First-principles data

r2SCAN predicts that a free-standing 2.96 nm thick (100) film of TiN (Fm-3m) (14 atomic layers, 300 K, current along [011], by projection on atomic spheres) has a share of the ballistic conductance (layer 1 from the top, Ti/N) of 6.8 %, a share of the ballistic conductance (layer 2 from the top, Ti/N) of 8.0 %, a share of the ballistic conductance (layer 3 from the top, Ti/N) of 6.9 %, a share of the ballistic conductance (layer 4 from the top, Ti/N) of 7.0 %, a share of the ballistic conductance (layer 5 from the top, Ti/N) of 7.2 % and a share of the ballistic conductance (layer 6 from the top, Ti/N) of 6.9 %.
r2SCAN gives an unsupported nanowire of diameter 1.02 nm with its axis along [100], made of tetragonal NbAs (niobium monoarsenide) (I41md) (16-atom Nb8As8 repeat unit, axial transport at 300 K, atomic-sphere projection) (remark: partly reconstructed from the ideal cut; magnetic here, unlike the bulk, perhaps spuriously) a share of the ballistic conductance (on the undercoordinated atoms) of 70.0 %.
r2SCAN predicts that an unsupported (110) film with a thickness of 1.9 nm, made of cubic RuAl (ruthenium monoaluminide) (Pm-3m) (thickness 9 ML, temperature 300 K, current direction [001], resolved by atomic-sphere weights) (remark: magnetic here, unlike the bulk, perhaps spuriously; functionals differ widely on its moments) has a share of the ballistic conductance (layer 1 from the top, Al/Ru) of 12.1 %, a share of the ballistic conductance (layer 2 from the top, Al/Ru) of 10.6 %, a share of the ballistic conductance (layer 3 from the top, Al/Ru) of 10.3 %, a share of the ballistic conductance (layer 4 from the top, Al/Ru) of 11.4 % and a share of the ballistic conductance (layer 5 from the top, Al/Ru) of 11.4 %.
r2SCAN predicts that an unsupported nanowire of diameter 0.82 nm with its axis along [110], made of tetragonal MoSi2 (moly disilicide) (I4/mmm) (18-atom Mo6Si12 repeat unit, axial transport at 300 K, atomic-sphere projection) (remark: magnetic here, unlike the bulk, perhaps spuriously; functionals differ widely on its moments; its moments gain little, and may vanish with more k-points) has a share of the ballistic conductance (on the undercoordinated atoms) of 99.0 %.
r2SCAN predicts that an unsupported (110) film with a thickness of 0.67 nm, made of cubic W (wolfram) (Im-3m) (slab of 3 atomic layers, ordered F adlayer (7 atoms/nm²) on the top surface, 300 K, transport along [1-1-1], projected onto atomic spheres) has a share of the ballistic conductance (on the adsorbed F) of 2.7 %, a share of the ballistic conductance (layer 1 from the top) of 38.9 %, a share of the ballistic conductance (layer 2 from the top) of 18.8 % and a share of the ballistic conductance (layer 3 from the top) of 39.6 %.
r2SCAN predicts that an unsupported nanowire of diameter 1.56 nm with its axis along [0001], made of hexagonal MoP (molybdenum monophosphide) (P-6m2) (42-atom Mo21P21 repeat unit, axial transport at 300 K, atomic-sphere projection) (remark: magnetic here, unlike the bulk, perhaps spuriously; functionals differ widely on its moments; its moments gain little, and may vanish with more k-points; the k-mesh may miscount a channel) has a share of the ballistic conductance (on the undercoordinated atoms) of 49.0 %.
r2SCAN predicts that a free-standing 0.84 nm thick (001) film of NiSi (Pnma) (12 atomic layers, both faces Si-terminated and cut 0.59 Å above the next Ni layer, with 5.9 H atoms/nm² adsorbed in an ordered layer on the top face, 300 K, current along [010], by projection on atomic spheres) has a share of the ballistic conductance (layer 6 from the top, Ni) of 12.9 %, a share of the ballistic conductance (layer 7 from the top, Ni) of 11.5 %, a share of the ballistic conductance (layer 8 from the top, Si) of 3.3 %, a share of the ballistic conductance (layer 9 from the top, Si) of 3.0 %, a share of the ballistic conductance (layer 10 from the top, Ni) of 11.2 % and a share of the ballistic conductance (layer 11 from the top, Ni) of 15.4 %.
r2SCAN gives an unsupported (100) film with a thickness of 1.29 nm, made of cubic NiAl (nickel monoaluminide) (Pm-3m) (9 atomic layers thick, Al-terminated top and bottom, top side covered with 6.1 ordered O adatoms per nm², current in the [010] direction at 300 K, site-projected within atomic spheres) a share of the ballistic conductance (layer 6 from the top, Ni) of 19.0 %, a share of the ballistic conductance (layer 7 from the top, Al) of 1.9 %, a share of the ballistic conductance (layer 8 from the top, Ni) of 20.3 % and a share of the ballistic conductance (layer 9 from the top, Al) of 3.1 %.
r2SCAN predicts that an unsupported (100) film with a thickness of 0.88 nm, made of cubic CoSi (cobalt monosilicide) (P213) (N = 16 atomic layers, both surfaces ending in Co/Si, truncated 0.87 Å above the next Co/Si layer, T = 300 K, J ∥ lower-conductance in-plane <100> axis, atomic-sphere-projected weights) (remark: magnetic here, unlike the bulk, perhaps spuriously; functionals differ widely on its moments) has a share of the ballistic conductance (layer 13 from the top, Co) of 14.3 %, a share of the ballistic conductance (layer 14 from the top, Si) of 2.5 %, a share of the ballistic conductance (layer 15 from the top, Si) of 1.2 % and a share of the ballistic conductance (layer 16 from the top, Co) of 9.9 %.
r2SCAN predicts that an unsupported (111) film with a thickness of 0.66 nm, made of cubic Rh (elemental rhodium) (Fm-3m) (slab of 3 atomic layers, ordered H adlayer (8 atoms/nm²) on the top surface, 300 K, transport along [10-1], projected onto atomic spheres) (remark: magnetic here, unlike the bulk, perhaps spuriously; functionals differ widely on its moments) has a share of the ballistic conductance (on the adsorbed H) of 0.2 %, a share of the ballistic conductance (layer 1 from the top) of 31.8 %, a share of the ballistic conductance (layer 2 from the top) of 34.7 % and a share of the ballistic conductance (layer 3 from the top) of 33.3 %.
PBEsol predicts that an unsupported (110) film with a thickness of 1.2 nm, made of cubic CoAl (cobalt monoaluminide) (Pm-3m) (thickness 6 ML, temperature 300 K, current direction [001], resolved by atomic-sphere weights) has a share of the ballistic conductance (layer 1 from the top, Al/Co) of 27.2 %, a share of the ballistic conductance (layer 2 from the top, Al/Co) of 13.1 % and a share of the ballistic conductance (layer 3 from the top, Al/Co) of 9.7 %.
r2SCAN gives a free-standing 0.99 nm diameter [111] nanowire of Cu (Fm-3m) (42 atoms per repeat, 300 K, current along the wire, by projection on atomic spheres) a share of the ballistic conductance (on the undercoordinated atoms) of 71.0 %.
r2SCAN predicts that a free-standing 3.02 nm thick (0001) film of Os (P63/mmc) (14 atomic layers, 300 K, current along [11-20], by projection on atomic spheres) has a share of the ballistic conductance (layer 1 from the top) of 9.9 %, a share of the ballistic conductance (layer 2 from the top) of 6.3 %, a share of the ballistic conductance (layer 3 from the top) of 6.8 %, a share of the ballistic conductance (layer 4 from the top) of 6.8 %, a share of the ballistic conductance (layer 5 from the top) of 6.8 % and a share of the ballistic conductance (layer 6 from the top) of 6.6 %.
r2SCAN predicts that an unsupported (111) film with a thickness of 3.03 nm, made of cubic IrAl (Pm-3m) (35-atomic-layer slab, Al termination on both surfaces, 300 K, current ∥ [10-1], atomic-sphere projection) has a share of the ballistic conductance (layer 7 from the top, Al) of 0.3 %, a share of the ballistic conductance (layer 8 from the top, Ir) of 4.7 %, a share of the ballistic conductance (layer 9 from the top, Al) of 0.2 %, a share of the ballistic conductance (layer 10 from the top, Ir) of 4.2 %, a share of the ballistic conductance (layer 11 from the top, Al) of 0.2 % and a share of the ballistic conductance (layer 12 from the top, Ir) of 4.0 %.
r2SCAN predicts that an unsupported nanowire of diameter 1.22 nm with its axis along [0001], made of hexagonal Ru (elemental ruthenium) (P63/mmc) (37 atoms/cell, 300 K, I ∥ wire axis, site-projected within atomic spheres) (remark: magnetic here, unlike the bulk, perhaps spuriously; functionals differ widely on its moments; the k-mesh may miscount a channel) has a share of the ballistic conductance (on the undercoordinated atoms) of 67.0 %.
r2SCAN gives an unsupported (100) film with a thickness of 0.72 nm, made of cubic NiSi2 (nickel disilicide) (Fm-3m) (5-atomic-layer slab, Si termination on both surfaces, 300 K, current ∥ [011], atomic-sphere projection) a share of the ballistic conductance (layer 1 from the top, Si) of 22.7 %, a share of the ballistic conductance (layer 2 from the top, Ni) of 22.8 % and a share of the ballistic conductance (layer 3 from the top, Si) of 9.0 %.
r2SCAN gives a free-standing 1.12 nm thick (101) film of CuAl2 (I4/mcm) (18 atomic layers, both faces Al-terminated and cut 0.34 Å above the next Cu layer, 300 K, current along [1-1-1], by projection on atomic spheres) (remark: partly reconstructed from the ideal cut) a share of the ballistic conductance (layer 7 from the top, Al) of 3.6 %, a share of the ballistic conductance (layer 8 from the top, Cu) of 9.8 % and a share of the ballistic conductance (layer 9 from the top, Al) of 4.3 %.
r2SCAN predicts that an unsupported (010) film with a thickness of 0.72 nm, made of orthorhombic PtSi (platinum monosilicide) (Pnma) (thickness 4 ML, temperature 300 K, current direction [100], resolved by atomic-sphere weights) has a share of the ballistic conductance (layer 1 from the top, Pt/Si) of 29.3 % and a share of the ballistic conductance (layer 2 from the top, Pt/Si) of 20.7 %.
PBEsol gives a free-standing 0.73 nm thick (110) film of Co (Fm-3m) (6 atomic layers, 300 K, current along [1-10], by projection on atomic spheres) a share of the ballistic conductance (layer 1 from the top) of 16.9 %, a share of the ballistic conductance (layer 2 from the top) of 16.2 % and a share of the ballistic conductance (layer 3 from the top) of 16.9 %.
r2SCAN gives an unsupported (111) film with a thickness of 1.23 nm, made of cubic CoSi2 (cobalt disilicide) (Fm-3m) (12 atomic layers thick, terminated on each side by Si 0.77 Å above the next Co plane before relaxation, ordered top-side F adsorption at 8.2×10¹⁴ atoms/cm², [10-1] transport at 300 K, resolved by projection onto atom-centered spheres) a share of the ballistic conductance (layer 12 from the top, Si) of 4.6 %.
r2SCAN gives an unsupported (100) film with a thickness of 0.73 nm, made of cubic RuSi (ruthenium monosilicide) (Pm-3m) (5-atomic-layer slab, Si termination on both surfaces, 300 K, current ∥ [010], atomic-sphere projection) (remark: magnetic here, unlike the bulk, perhaps spuriously) a share of the ballistic conductance (layer 1 from the top, Si) of 20.2 %, a share of the ballistic conductance (layer 2 from the top, Ru) of 27.7 % and a share of the ballistic conductance (layer 3 from the top, Si) of 4.1 %.
PBEsol predicts that a free-standing 1.18 nm thick (100) film of Pt (Fm-3m) (6 atomic layers, 300 K, current along [011], by projection on atomic spheres) has a share of the ballistic conductance (layer 1 from the top) of 15.9 %, a share of the ballistic conductance (layer 2 from the top) of 17.2 % and a share of the ballistic conductance (layer 3 from the top) of 16.9 %.
r2SCAN predicts that an unsupported (111) film with a thickness of 3.1 nm, made of cubic Au (gold) (Fm-3m) (thickness 13 ML, temperature 300 K, current direction [10-1], resolved by atomic-sphere weights) has a share of the ballistic conductance (layer 1 from the top) of 8.2 %, a share of the ballistic conductance (layer 2 from the top) of 7.5 %, a share of the ballistic conductance (layer 3 from the top) of 7.6 %, a share of the ballistic conductance (layer 4 from the top) of 7.6 %, a share of the ballistic conductance (layer 5 from the top) of 7.6 % and a share of the ballistic conductance (layer 6 from the top) of 7.6 %.
r2SCAN gives a free-standing 1.42 nm thick (111) film of Ag (Fm-3m) (6 atomic layers, 300 K, current along [10-1], by projection on atomic spheres) a share of the ballistic conductance (layer 1 from the top) of 16.8 %, a share of the ballistic conductance (layer 2 from the top) of 16.5 % and a share of the ballistic conductance (layer 3 from the top) of 16.8 %.